Calculated properties

1. cubic Al1 Rh1 in Pm-3m, H_i migration, at the highest-energy saddle point for 3D diffusion, H coordinated by 3 Rh and 2 Al: DFT-r2SCAN vibrational energy ħω of H in the fixed host (lower of two modes across the path) 181 meV, vibrational energy ħω of H in the fixed host (higher of two modes across the path) 200 meV
2. hexagonal Al1 C1 V2 in P63/mmc, H at a vacancy trap on the V sublattice, 3-fold V-coordinated H, one Al atom transferred from the Al to the V sublattice: DFT-r2SCAN vibrational energy ħω of H in the fixed host (lowest of three modes) 129 meV, vibrational energy ħω of H in the fixed host (middle of three modes) 133 meV, vibrational energy ħω of H in the fixed host (highest of three modes) 138 meV
3. Mo3Al in Pm-3n, interstitial H, most stable site, H next to 3 Mo and 1 Al: DFT-r2SCAN vibrational energy ħω of H in the fixed host (lowest of three modes) 64 meV, vibrational energy ħω of H in the fixed host (middle of three modes) 189 meV, vibrational energy ħω of H in the fixed host (highest of three modes) 189 meV
4. hexagonal N1 Nb1 in P-6m2, one H atom captured by the N monovacancy, H adjacent to 6 Nb and 2 N: DFT-r2SCAN vibrational energy ħω of H in the fixed host (lowest of three modes) 83 meV, vibrational energy ħω of H in the fixed host (middle of three modes) 83 meV, vibrational energy ħω of H in the fixed host (highest of three modes) 103 meV
5. hexagonal Zr in P63/mmc, hydrogen interstitial, lowest-energy site before ZPE correction, H coordinated by 4 Zr: DFT-r2SCAN vibrational energy ħω of H in the fixed host (lowest of three modes) 135 meV, vibrational energy ħω of H in the fixed host (middle of three modes) 159 meV, vibrational energy ħω of H in the fixed host (highest of three modes) 159 meV
6. cubic C1 Ta1 in Fm-3m, one H atom captured by the Ta monovacancy, H coordinated by 1 C: DFT-r2SCAN vibrational energy ħω of H in the fixed host (lowest of three modes) 69 meV, vibrational energy ħω of H in the fixed host (middle of three modes) 69 meV, vibrational energy ħω of H in the fixed host (highest of three modes) 356 meV
7. orthorhombic Mo1 N1 in Pnma, hydrogen interstitial, lowest-energy site, H coordinated by 3 Mo and 4 N: DFT-r2SCAN vibrational energy ħω of H in the fixed host (lowest of three modes) 151 meV, vibrational energy ħω of H in the fixed host (middle of three modes) 154 meV, vibrational energy ħω of H in the fixed host (highest of three modes) 214 meV
8. IrO2 in P42/mnm, H migration by the interstitial mechanism, at the highest saddle for diffusion along [001], H next to 2 O: DFT-r2SCAN vibrational energy ħω of H in the fixed host (lower of two modes across the path) 161 meV, vibrational energy ħω of H in the fixed host (higher of two modes across the path) 195 meV
9. cubic Al3 Sc1 in Pm-3m, one H atom captured by the Al monovacancy, H adjacent to 1 Al and 2 Sc: DFT-r2SCAN vibrational energy ħω of H in the fixed host (lowest of three modes) 68 meV, vibrational energy ħω of H in the fixed host (middle of three modes) 118 meV, vibrational energy ħω of H in the fixed host (highest of three modes) 123 meV
10. orthorhombic Si1 Ti1 in Pnma, one H atom captured by the Ti monovacancy, H adjacent to 3 Ti and 4 Si: DFT-r2SCAN vibrational energy ħω of H in the fixed host (lowest of three modes) 88 meV, vibrational energy ħω of H in the fixed host (middle of three modes) 92 meV, vibrational energy ħω of H in the fixed host (highest of three modes) 123 meV